RuSc6S2 (P-62m, hexagonal) | PBEsol | formation energy -0.93 eV/atom
TaTlO4 (P2/c, monoclinic) | HSE06 (remark: doubtful: it includes the strain energy of another functional's geometry) | formation energy -2.02 eV/atom
BiNbO4 (Cmc21) | MACE-MPA-0+D3(BJ) (machine-learned potential) | formation energy -2.26 eV/atom
PdNi3PtZr (Cc, monoclinic) | PBEsol | formation energy -0.49 eV/atom
Si3Se4 (C2/m, monoclinic) | r²SCAN | formation energy -0.03 eV/atom
TaHf2S2Se4 (P3m1, trigonal) | HSE06 (remark: doubtful: it includes the strain energy of another functional's geometry) | formation energy -1.34 eV/atom
CsAuS (Cmcm) | MACE-MPA-0 (machine-learned potential) (remark: doubtful: it relaxed to a cell whose proportions differ from the given one's by over 8%) | formation energy -0.80 eV/atom
Sn5Ge10Pb (P3m1, trigonal) | SG4 | formation energy 0.11 eV/atom
Al2In4NSb5 (Pm, monoclinic) | r²SCAN | formation energy -0.08 eV/atom
Au8Cr (I4/mmm, tetragonal) | PBEsol | formation energy 0.03 eV/atom
MoNb7 (P4/mmm, tetragonal) | HSE06 | formation energy -0.04 eV/atom
EuRe4Ge2 (Pnnm) | PBE+U | formation energy -0.11 eV/atom
HfTiZr2O2 (Cm) | HSE06 (remark: doubtful: it includes the strain energy of another functional's geometry) | formation energy -1.79 eV/atom
ZnCdCaSe3 (Imm2, orthorhombic) | PBEsol+D3(BJ) | formation energy -0.88 eV/atom
Hf4C2TeSe (P-6m2, hexagonal) | r²SCAN+rVV10 | formation energy -1.19 eV/atom
Cu2C2N2SeS (Pm, monoclinic) | RPA@r²SCAN (remark: doubtful: it includes the strain energy of another functional's geometry) | formation energy 0.21 eV/atom
Al2Tl2Se3S (Pm, monoclinic) | PBEsol | formation energy -0.68 eV/atom
SnIr3Y3 (Cmcm, orthorhombic) | r²SCAN | formation energy -0.87 eV/atom
MgBe4Te5 (I-4m2, tetragonal) | HSE06 (remark: doubtful: it includes the strain energy of another functional's geometry) | formation energy -0.56 eV/atom
Pt2Sn3Te10 (P-3m1, trigonal) | r²SCAN+D3(BJ) | formation energy -0.27 eV/atom
YCo2As2 (I4/mmm) | HSE06 (remark: doubtful: it includes the strain energy of another functional's geometry) | formation energy -0.73 eV/atom
Ge3SeTe2 (I4/mmm) | WC | formation energy -0.13 eV/atom
C6H14N4O4Se2 (P-1) | rVV10 | formation energy -0.40 eV/atom
NaAgSe (Cmme) | WC (remark: doubtful: it includes the strain energy of another functional's geometry) | formation energy -0.52 eV/atom
NiRuTaSi3 (R3m, rhombohedral) | LAK (remark: doubtful: it includes the strain energy of another functional's geometry) | formation energy -0.26 eV/atom
ordered Ga0.6In0.4 (R-3m, rhombohedral) | PBEsol | formation energy 0.07 eV/atom
NbAg2LiSe4 (P-42m, tetragonal) | WC | formation energy -0.58 eV/atom
MgNa2GeS4 (I-42m, tetragonal) | BLYP+D3 | formation energy -1.29 eV/atom
HfWO5 (Cm) | PBEsol | formation energy -2.70 eV/atom
beta-tin selenide | r²SCAN+rVV10 | formation energy -0.46 eV/atom [measured: formation enthalpy -94.5 kJ/mol, or -0.49 eV/atom (β, 298 K)]
Ni8Zr (I4/mmm, tetragonal), FM | PBEsol | formation energy -0.17 eV/atom
InBPSb (P-4m2) | PBEsol | formation energy 0.19 eV/atom